DFT results

[HSE06 ΔSCF on r²SCAN geometries] quartz (SiO2) (space group P3_221, No. 154), arsenic-tin pair (As_Si–Sn_Si), charge +1, atom: O with 1 As at 1.67 Å and 1 Sn at 2.00 Å, 1.7 Å from the defect (remark: such values missed their lab check): ΔBE(O 1s) vs. defect-free bulk = 1.54 eV
[LAK ΔSCF on r²SCAN geometries] W(110)/a-SiO2/W(110) stack with 1.8 extra O atoms per nm², O atom (bonded to 1 Si at 1.64 Å and 2 W at 2.18 Å; 1.7 Å into the amorphous SiO2 from the electrode's outer plane) in a stack (remark: atoms' shifts narrowly missed their lab check; one small model of the interface; the stack has a lower, rebuilt form; the shift's zero is unsure by a few tenths of an eV): core-level shift (CLS) of O 1s from its mean binding energy in amorphous SiO2 between 3 and 5.5 Å from the metal = -1.46 eV
[r²SCAN ΔSCF on HSE06 geometries] Si(001) with an overlayer of SiO2 (model 2), O atom (bonded to 2 Si at 1.69 Å with an angle of 139°; 2.0 Å into the Si from the interface) in a stack (remark: atoms' shifts narrowly missed their lab check; one small model of the interface; includes this model's interface dipole): O 1s binding energy shift relative to the average inside the amorphous SiO2 = -1.48 eV
[r²SCAN ΔSCF] amorphous InGaZnO4 generated with a cooling rate of 3 K/ps, O atom (neighbours Ga at 1.82 Å (which has 4 O), Zn at 1.92 Å (4 O), Zn at 1.99 Å (4 O); 2.47 Å from the defect) at interstitial H (charge -1; as H on metal; nearest metals Zn at 1.7 Å, In at 2.0 Å, Ga at 2.4 Å, Zn at 3.0 Å and Ga at 3.1 Å) (remark: not checked against measurements; a learned potential made the glass; usually not the lowest form at this charge; without the cell's charged background, about 0.2 eV higher per unit of positive charge): O 1s binding energy relative to the average for oxygen in the defect-free film = -0.54 eV